First-principles data

compound	symmetry	system	functional	third- to second-order force ratio F_3/F_2 in percent at classical thermal displacements	four-phonon share of heat-carrying phonon scattering in per cent	Wigner coherence term as a percentage of total κ_L
CeCr(BO3)2	#148	T/K = 300	r²SCAN+U	13	6	5
SrAgF4	#140	T/K = 300	r2SCAN meta-GGA	24	16	8
MnSn(PO4)2	#11	T/K = 300	r²SCAN+U	13	8	5
SrCuScS3	Cmcm	at 300 K	r2SCAN meta-GGA	20	12	7